Simulation summary

formula & system & functional & shortest bond from adsorbate C to surface Ir [Å] & longest C-C bond length within the adsorbate [Å] & longest C-H bond length within the adsorbate [Å] \\
\hline
CCHCHC(C)C* on O-precovered Ir(211), 3.7 O nm⁻² & supercell area of 1.09 nm² & rev-vdW-DF2 & 1.94 & 1.44 & 1.10 \\